Calculated properties

| Compound | Symmetry | Case | Theory | Remark | Result | experimental value |
|---|---|---|---|---|---|---|
| ordered Mg0.5Zn0.5Se | No. 156 | - | DFT-PBE | - | a-axis lattice constant 4.141 Å; c lattice constant 20.39 Å | - |
| MnCoSb6 | No. 12 | neutral Co_Mn, supercell size: 32 atoms | DFT-r2SCAN | - | DOS within ~0.4 eV of E_F 0.271 states/eV per atom; electron spin polarization in an energy window around E_F -71.71 %; net spin magnetisation per cell 6.003 μ_B; maximum atom-resolved spin moment 2.724 μ_B | - |
| germanium diselenide | No. 43 | (100)-oriented surface, slab thickness = 6.9 Å | DFT-PBE | - | valence band maximum below the vacuum level 5.36 eV | - |
| TiSi2O6 | No. 21 | neutral V_O (next to 2 Si), supercell size: 36 atoms, reference: pure elements | DFT-PBEsol | doubtful | energy of formation 5.58 eV | - |
| alpha-cesium chloride | No. 221 | (110)-oriented surface, slab thickness = 11.2 Å | DFT (LDA) | - | calculated band-gap energy 4.56 eV | bulk CsCl (Pm-3m): band gap 8.2 eV |
| B2 cobalt aluminide | No. 221 | - | DFT-PBEsol | - | V/N 11.3 Å³/atom | - |
| Mg2AsI | P3m1 | (11-20) surface, 6.2 Å film | DFT-PBEsol | - | valence band maximum below the vacuum level 4.88 eV | - |
| Mn3Sn | P63/mmc | (0001) surface, 6.5 Å film | DFT-PBE | - | average nearest-neighbor distance 2.701 Å; slab thickness between the outermost nuclei 5.059 Å; shortest interatomic distance 2.681 Å | - |
| half-Heusler TiPtSn | - | Hf_Ti, 1 out of 8 | r2SCAN+rVV10 | - | calculated largest eigenvalue gap in the neighborhood of the Fermi level 0.988 eV; calculated highest occupied to lowest unoccupied eigenvalue gap 0.988 eV | - |
| KMgP | P4/nmm | Ba substituting for K, 1 in 8 | DFT-r2SCAN | doubtful | net spin magnetisation per cell 0.000 μ_B; maximum atom-resolved spin moment 0.000 μ_B | - |
| LaYO2I2 | No. 74 | - | HSE03 | doubtful: it includes the strain energy of another functional's geometry | mixing enthalpy with respect to P4/nmm LaOI and P4/nmm YOI 9.791 meV atom⁻¹ | - |
| GaAl2PAs2 | No. 156 | neutral V_As (next to 3 Al and 1 Ga), supercell size: 24 atoms | DFT-PBEsol | - | average outward displacement of the defect's nearest neighbors -0.213 Å; max. displacement of host atoms 0.618 Å | - |
| GaSe | - | Bi substituting for Se in a sheet, 1 in 18 | DFT-PBEsol | doubtful | E_vac − E_F 5.46 eV | - |
| LaNi2As2 | No. 139 | (101)-oriented surface, slab thickness = 7.6 Å | PET-OMat-S (machine-learned potential) | - | surface energy σ 0.82 J/m^2 | - |
| LaCuGa3 | No. 107 | - | r2SCAN+SOC | - | DOS within ~0.4 eV of E_F 0.297 states/eV per atom | - |
| Ta3Ge4Si2 | No. 5 | (001)-oriented surface, slab thickness = 13.4 Å | PET-OMat-S (machine-learned potential) | - | surface energy σ 1.73 J/m^2 | - |
| zirconia | No. 137 | (100)-oriented surface, slab thickness = 3.6 Å | WC | - | valence band maximum below the vacuum level 6.23 eV | - |
| CdHgPCl | R3m | sheet, 3 layers | PET-MAD-S 1.6+D3(BJ) (machine-learned potential) | - | cleavage energy 0.30 J/m^2 | - |
| TiPdGe | P-62m | (10-10) surface, 3.8 Å film | DFT-PBEsol | - | DOS within ~0.2 eV of E_F 1.285 states/eV per atom | - |
| NaS | Cmcm | under +1.5% of biaxial strain in the (11-20) plane | r2SCANh | - | calculated largest eigenvalue gap in the neighborhood of the Fermi level 2.279 eV; calculated highest occupied to lowest unoccupied eigenvalue gap 2.279 eV | - |
| AlB2-type tantalum diboride | No. 191 | (11-20)-oriented surface, slab thickness = 7.7 Å | DFT-PBEsol | - | E_vac − E_F 4.82 eV | TaB2 (P6/mmm): work function 4.09 eV (298 K) |
| lithium selenide | No. 71 | Zn_Li, 12.5% Zn doping, +0.5% biaxial strain in the (110) plane | WC | doubtful: the moment doesn't fit the electron count, so bands are partly filled on this k-mesh | net spin magnetisation per cell 0.538 μ_B; maximum atom-resolved spin moment 0.127 μ_B | - |
| ordered Mg0.75Zn0.25O | No. 12 | N_O (next to 5 Mg and 1 Zn), with 12.5% nitrogen | RPBE | - | calculated largest eigenvalue gap in the neighborhood of the Fermi level 2.338 eV; calculated highest occupied to lowest unoccupied eigenvalue gap 0.000 eV | - |
| HfZrWN3 | C2 | - | DFT-PBE | - | a-axis lattice constant 5.478 Å; unit-cell parameter b 9.645 Å; c lattice constant 3.161 Å; crystal density 12.07 g/cm^3; average nearest-neighbor distance 2.199 Å; average nearest-neighbor distance around W (CN = 6) 2.256 Å | - |